Computed values

a mean-field microkinetic model on r2SCAN+rVV10//rev-vdW-DF2 (worse than guessing on published processes) run on thermal Rh ALD on Rh(211) (Rh(hfac)(CO)₂/purge/N₂H₄/purge), doses: 10 Pa for 2 s then 100 Pa for 10 s, with 5 s purges, hfac: hexafluoroacetylacetonate (remark: this model missed its lab check; every site acts as a step edge in the model; the precursor already loosens a ligand as it lands; the model has no sink for the precursor's carbon, so any that stays limits growth; the slab's lower magnetic state isn't used; self-limited growth) finished: net Rh deposition per ALD cycle at 300 °C = 4.1 atoms/nm², net Rh deposition per ALD cycle at 400 °C = 2.7 atoms/nm²